DFT results

* Ta2ReRu (space group Fm-3m): r2SCAN ε_d of occupied Ru states -3.70 eV
* GdRu3B2 (space group P6/mmm): r2SCAN ε_d of occupied Ru states -2.58 eV
* Ta2WRu (space group Fm-3m): r2SCAN ε_d of occupied Ru states -3.39 eV
* Re2Ru5B13 (space group P-6m2): r2SCAN ε_d of occupied Ru states -4.23 eV